First-principles data

vdW-DF-cx run on Hf2Nb2WC5 (hafnium niobium tungsten carbide) (R3m) (remark: doubtful: it includes the strain energy of another functional's geometry) finished: formation enthalpy = -0.7 eV/atom